Formula & Case & Theory & Remark & C_Q (e²qQ/h) of ¹⁷O [MHz] \\
\hline
InGaZnO4 in the amorphous state & O atom (bonded to 3 In and 1 Zn; 2.76 Å from the defect) at an O vacancy (charge 0; the missing O was bonded to 1 In and 3 Zn; nearest metals In at 1.5 Å, Zn at 2.0 Å, Zn at 2.1 Å, Zn at 2.2 Å and Ga at 3.9 Å) & HSE06 on r²SCAN geometries & such values missed their lab check; a learned potential made the glass & 2.50 \\